{"compound": "amorphous Si3N4 with 4.3 × 10¹⁴ F/cm² and 4.3 × 10¹⁴ NH/cm²", "system": "etch step (*N)3SiF + CHF3(g) → (*N)2SiF2 + *N(CHF2) (CHF3 breaking the Si-N back bond), at the silicon atom that originally has one 1.58 Å Si-F bond and 1.73, 1.77 and 1.80 Å Si-N bonds, losing the 1.73 Å bond, 1.16 nm² per cell", "method": "r²SCAN+rVV10", "remark": "one patch of a glass that a learned potential made; one site of one small amorphous model; the surface is metastable, as it has a lower form", "Si-F distance at the transition state (a bond that the reaction forms) [Å]": 1.67, "N-C distance at the transition state (a bond that the reaction forms) [Å]": 2.67, "scissile F–C bond length in the transition structure [Å]": 2.22, "scissile Si–N bond length in the transition structure [Å]": 1.97, "ν_imag(TS) (lower bound) [cm^-1]": 251}
{"compound": "gas-phase dissociative electron attachment e⁻ + SiMe3(CH2Ph) → SiMe2(CH2Ph) + CH3⁻", "method": "ωB97M-V//ωB97X-D3(BJ)", "remark": "not checked against measurements", "0 K thermochemical threshold energy [eV]": 3.97}
{"compound": "single Bi atom on freestanding pristine graphene", "method": "HSE06+rVV10 on r²SCAN+rVV10 geometries", "remark": "not checked against measurements", "cross-layer diffusion barrier starting at the landing site [eV]": 14.26}
{"compound": "amorphous In-Ga-Zn oxide (In:Ga:Zn = 1:3:6)", "system": "O atom (bonded to 2 Ga and 2 Zn; 2.65 Å from the defect) at an O vacancy holding one H (charge -1; as H on metal; the missing O was bonded to 2 Ga and 1 Zn; nearest metals Ga at 1.8 Å, Zn at 2.0 Å, Ga at 2.4 Å, Zn at 2.5 Å and Zn at 3.1 Å)", "method": "LAK on r²SCAN geometries", "remark": "such values missed their lab check; a learned potential made the glass; it may ionize in a larger cell; metals trap two of the electrons, and in HSE06 such forms are almost never as stable as charge +1; the sign means little, as η is near 1", "electric quadrupole coupling constant C_Q of the O-17 nucleus [MHz]": -3.80}
{"compound": "borophosphosilicate glass with three B and two P to 14 Si (modelled as Si28B6P4O75)", "system": "reaction Si-O + NH3 → Si-NH2 + H-O of one molecule with one Si-O bond, at one 1.65 Å bond picked for a low product, with the attacked Si bonded to 4 O, and the leaving O to 1 P and 1 Si at an angle of 137° to the bond", "method": "r²SCAN+rVV10", "remark": "the glass is a bond-switching model", "ZPE correction to the energy of the unreacted molecule next to the bond (relative to the free gas and bare glass) [eV]": 0.17, "ZPE correction to the reaction energy (from the gas-phase molecule and pristine glass) [eV]": 0.06}
{"compound": "gas-phase fragmentation reaction [CoH(CO)2]⁺ → [CO]⁺ + CoH(CO)", "method": "ωB97M-V//ωB97X-D3(BJ)", "remark": "not checked against measurements", "dissociation energy at 0 K [eV]": 7.56}
{"compound": "bare Ru(0001) slab", "system": "full inhibitor layer of trimethoxy(propyl)silane (bound by Si(nPr)(OMe)3 → SiC6H15O3* + ½ H2), 1.57 nm² supercell, coverage of 1.9 molecules/nm²", "method": "optB88-vdW//r²SCAN+rVV10", "remark": "r2SCAN+rVV10 missed its lab check on layers' densities and losses", "average energy change of the reaction per molecule [eV]": -1.18, "reaction energy of putting back the most weakly held molecule [eV]": -0.98}
{"compound": "reaction H2O + Si(OH)(OSiH3)2(NHSiH3) → SiH3(NH2) + Si(OH)2(OSiH3)2 in aqueous solution", "system": "1 molar in pure water, molecules treated as undissociated, explicit solvent omitted", "method": "ωB97M-V/SMD//B3LYP-D4", "remark": "checked against only a few measurements", "Δ_rG(25 °C) [kJ mol⁻¹]": -36.1, "electronic reaction energy [kJ mol⁻¹]": -17.5}
{"compound": "bare W(110) slab", "system": "reaction HfCl4 → HfCl3* + Cl* at a full inhibitor layer of hexanethiol (bound by HexSH → C6H13S* + ½ H2; 6.1 per nm²), less one molecule per cell,, 1.48 nm² supercell, gas pressure 10 Pa", "method": "transition-state theory on r²SCAN+rVV10", "remark": "not checked against measurements; from a constrained structure, not a true saddle; the inhibitors move aside, over an unknown barrier; the reference layer relaxed to a lower form; the top may be a constrained point on the way into the layer; with estimated vibrations", "Arrhenius activation energy at 250 °C, relative to the adsorbed state [eV]": 1.64, "log10 of the prefactor of the reaction from the adsorbed state in s⁻¹ at 250 °C": 12.1, "common logarithm of the forward reaction rate coefficient (per second, from the adsorbed state) at 250 °C": -3.7, "log k_b (base 10, backward reaction, s⁻¹) at 250 °C": -6.0, "log10 of the reactive sticking probability at 250 °C": -16.7}
{"compound": "electron-induced ion-pair dissociation of gaseous FeI2(CO)3 into CO⁺ and FeI2(CO)2⁻", "method": "r²SCAN-D4//ωB97X-D3(BJ)", "remark": "not checked against measurements; a ground state's spin is unsure", "0 K thermochemical threshold energy [eV]": 11.46}
{"compound": "orthorhombic WP2", "system": "r2SCAN-optimized geometry with lattice parameters a < c < b", "method": "HSE06 hybrid DFT", "a-axis ρ₀λ figure of merit in the constant-mean-free-path approximation [×10⁻¹⁶ Ω m²]": 45.3, "resistivity–mean free path product for transport along b, constant-λ approximation [×10⁻¹⁶ Ω m²]": 101, "product of bulk resistivity and electron mean free path for current along c, with constant mean free path [×10⁻¹⁶ Ω m²]": 37.3, "resistivity-mean free path product ρλ in the constant-λ approximation (from the orientationally averaged conductivity) [×10⁻¹⁶ Ω m²]": 51.0}
{"compound": "low quartz (SiO2)", "system": "beryllium substituting for silicon, charge -1, spin 1/2, about C1 symmetry, nucleus: Be with 4 O at 1.55 to 1.65 Å, part of the defect, 1.65 Å from the atom with the most spin", "method": "r²SCAN on HSE06 geometries", "isotropic hyperfine coupling constant for ⁹Be [MHz]": 4.01, "⁹Be anisotropic hyperfine parameter b (A∥ = a + 2b) [MHz]": 0.93, "⁹Be quadrupole coupling constant [MHz]": 0.83, "spin density integrated over the atom's Voronoi cell [electrons]": -0.011}